Computed values

VAg2CsSe2S2 (P2) was studied in G0W0 with spin-orbit coupling, where its calculated band gap equals 1.9 eV.
Within DFT-HSE06, Nb4HfO8 (P6_3/mmc) is found to have a calculated band gap of 1.6 eV.
Within DFT-HSE06, Mg2CaAsP (P2/c) is found to have a calculated band gap of 2.0 eV.
Nd3AsSe3 (I4_132) was studied in DFT-HSE06 (remark: 4f levels left out), where its calculated band gap equals 1.0 eV.
Li2H4TeO6 (C2/m) was studied in DFT-HSE06, where its calculated band gap equals 5.2 eV.
Within DFT-HSE06, TlBO3 (C2/c) is found to have a calculated band gap of 2.6 eV.
Within DFT-HSE06, BeAg2O4 (P4/nmm) is found to have a calculated band gap of 2.1 eV.
SnSi2Se4S2 (Ibam) was studied in DFT-HSE06, where its calculated band gap equals 2.7 eV.